crystal, method, remark, "defect segregation energy, E_seg, from the IrAl bulk to the boundary (negative for attraction) [eV]"
diffusion of the interstitial O along the Σ3 (111)[1-10] symmetric tilt grain boundary in CsCl-type IrAl, RPBE, not checked against measurements, -2.23